r²SCAN gives Hf₂IrPtCu₂Al₂ in P4̄m2 a volume of 15.4 Å³ per atom. r²SCAN predicts that fluorite-type NiSi₂ ((001) plane strained biaxially by +1.5%) (remark: without LO-TO splitting) has a highest zone-center phonon frequency of 356 cm⁻¹. HSE06 predicts that Ti2HfIr2CoAl2 in P-4m2 has a volume of 14.7 Å³ per atom. HISS predicts that LiFe2B2 in I4/mmm (on the lattice of MgFe2B2) has a density of states within about 0.4 eV of the Fermi level of 0.271 states/eV per atom and a largest spin moment on one atom of 2.711 μB. WC predicts that YRu in P6₃/mmc has a density of states within about 0.2 eV of the Fermi level of 0.414 states/eV per atom, a mean Fermi velocity of 6.740 10⁵ m/s and an energy relative to the CsCl type structure of 47.09 meV/atom. r²SCAN predicts that TaWMoN₃ in R3 ([0001] axis strained uniaxially by +1.5%) has a lattice constant a of 4.951 Å, a lattice constant c of 17.61 Å, a density of 13.40 g/cm³, a mean distance to the nearest neighbour of 2.193 Å, a shortest distance from N to its first shell of neighbours of 2.187 Å and a longest distance from N to its first shell of neighbours of 2.231 Å. GAM predicts that Y₃Co₂Zn in P4/mmm has a density of states within about 0.2 eV of the Fermi level of 0.870 states/eV per atom, a spin polarisation near the Fermi level of -15.86 % and a largest spin moment on one atom of 1.185 μB. HSE06 predicts that PtNiAl2 in Pm-3m (remark: doubtful: it includes the strain energy of another functional's geometry) has a formation energy of -0.93 eV per atom. PBEsol gives Zr₃W₂ in I4/mmm ([001] axis strained uniaxially by -1.6%) a density of states within about 0.2 eV of the Fermi level of 1.482 states/eV per atom, an energy relative to the unstrained cell of 1.756 meV/atom and a uniaxial stress, positive in tension of -1.542 GPa. PET-OMAD-S (machine-learned potential) gives ordered AlP₀.₄As₀.₂Sb₀.₄ in Imm2 (remark: without LO-TO splitting) a highest zone-center phonon frequency of 407 cm⁻¹. rVV10 predicts that C₄H₃BrN₂ in P2₁/c (6 GPa) has a lowest optical phonon at the zone centre (negative if imaginary) of 36.56 cm⁻¹. vdW-DF3-opt1 predicts that TiMo₂TaSi₄ in Pmm2 has a computed band gap of 0.00 eV.